rev-vdW-DF2 run on the reaction SiH4* → SiH3* + H* on Ni/Si-terminated NiSi(111) precovered with 2.6 PF3 per nm², 1.16 nm² cell (remark: this method missed its lab check on clean surfaces' barriers; the clean surface's value is doubtful) finished: energy of the transition state less that on the clean surface, both relative to the gas = 0.04 eV
optB88-vdW//rev-vdW-DF2 run on the reaction Si3H8* → SiH3SiH2* + SiH3* on Si-terminated NbSi2(10-12) precovered with 7.8 CH3 per nm², 1.53 nm² cell (remark: the same calculation in rev-vdW-DF2 missed its lab check on clean surfaces' barriers; the saddle has no imaginary mode on a rigid slab; the surface itself rearranges; the layer rearranges into a higher form than its reference, and a lower one may exist; may include a further rebuilding of the surface; it binds differently on the clean surface; the clean surface's value is doubtful; further bonds break past the saddle) finished: energy of the transition state less that on the clean surface, both relative to the gas = 1.95 eV
rev-vdW-DF2 run on breakup of surface-bound Ru(CH2CHCHCH2)(CO)3 into adsorbed Ru(CH2CHCHCH2)(CO)2 and CO fragments on the (0001) face of ruthenium already carrying 7.5 NH per square nanometer, surface cell area 1.59 nm² (remark: this method missed its lab check on clean surfaces' barriers; the layer has a lower arrangement that the search missed; it binds differently on the clean surface) finished: energy of the transition state less that on the clean surface, both relative to the gas = 0.88 eV
RPBE//rev-vdW-DF2 run on SiH3N(CH3)2* → SiH2N(CH3)2* + H* over Si-terminated NiSi2(111) in the presence of 3.5 N(CH3)2 per nm², surface cell area 1.15 nm² (remark: it binds differently on the clean surface) finished: energy of the transition state less that on the clean surface, both relative to the gas = 1.33 eV
RPBE//rev-vdW-DF2 run on reaction MoCp(CO)2(NO)* → Mo(CO)2(NO)* + (Cp)* on Mo(110) precovered with 4.6 NH per nm², surface cell area 1.75 nm² (remark: the barrier may be far too high, as the path may not begin at the reactant's lowest pose; DFT didn't follow the whole path; the clean surface's value is doubtful) finished: energy of the transition state less that on the clean surface, both relative to the gas = 0.79 eV
r²SCAN+rVV10//rev-vdW-DF2 run on reaction Al(CH3)2Cl* → Al(CH3)2* + Cl* on Al-terminated θ-CuAl2(001) precovered with 3.8 (Cp) per nm², surface cell area 1.83 nm² (remark: the same calculation in rev-vdW-DF2 missed its lab check on clean surfaces' barriers; the barrier may be far too high, as the path may not begin at the reactant's lowest pose; the surface itself rearranges; the layer rearranges into a higher form than its reference, and a lower one may exist; the search may have missed a lower arrangement of the layer; only an estimate, as no saddle converged; it binds differently on the clean surface; the clean surface's cell may differ in width) finished: energy of the transition state less that on the clean surface, both relative to the gas = 1.34 eV
rev-vdW-DF2 run on the reaction Rh(EtCp)(cod)* → Rh(cyclo[CH2CH2CHCHCH2CHCHCH])(EtCp)* + H* on Rh(111) precovered with 7.6 O per nm², 1.57 nm² cell, cod: 1,5-cyclooctadiene (remark: this method missed its lab check on clean surfaces' barriers; the layer has a lower arrangement that the search missed; the layer rearranges into a higher form than its reference, and a lower one may exist; the search may have missed a lower arrangement of the layer; it binds differently on the clean surface) finished: energy of the transition state less that on the clean surface, both relative to the gas = 0.46 eV
RPBE//rev-vdW-DF2 run on reaction MoH2Cp2* → MoH2(cyclo[CCHCHCHCH])(Cp)* + H* on Si-terminated tetragonal MoSi2(112) precovered with 7.3 H per nm², surface cell area 1.65 nm² (remark: the clean surface's value is doubtful) finished: energy of the transition state less that on the clean surface, both relative to the gas = -0.02 eV